Simulation summary

Task: estimate the HSE06+D3(BJ) result for C₁₀H₄Cl₅NO₂S [P1̄, triclinic] (under uniaxial strain of -2% in the [001] direction) (remark: without LO-TO splitting).
Answer: top optical phonon 3234 cm⁻¹